Q: What does HISS give for a dangling bond of N3≡Ga• type near the SiO₂ interface with both polar faces of Al₀.₂₅Ga₀.₇₅N (0.6 Å into the Al0.25Ga0.75N from interface 1, the metal face, (0001), of Al0.25Ga0.75N against SiO2, total charge 0, reaction: among the atoms of Ga• + NH3, a step that breaks N-H and forms Ga-H) (remark: one path at one site in one model; not checked against measurements)?
A: The IS energy referenced to the separated reactants, neutral dangling bond and gas-phase NH₃ is -1.25 eV and the final-state energy on the reaction path, measured from the unreacted neutral dangling bond and isolated NH₃ is 0.11 eV.

Task: estimate the HISS result for a Si dangling bond bonded to two Si atoms and one Ge atom near the interface of a HfO₂/SiO₂ gate stack on strained Si₀.₇₅Ge₀.₂₅(001), Si₀.₇₅Ge₀.₂₅ at the in-plane lattice constant of Si (0.4 Å into the Si0.75Ge0.25 from interface 1, the upper (001) face of Si0.75Ge0.25 against SiO2, total charge 0, reaction: Si• + NH3 → Si-NH2 + H) (remark: one path at one site in one model; the bonds that change differ from those named; the released atom ends up bonded, not free; not checked against measurements).
Answer: IS energy referenced to the separated reactants, neutral dangling bond and gas-phase NH₃ -0.60 eV and saddle-point energy relative to the neutral dangling bond and NH₃ at infinite separation 0.94 eV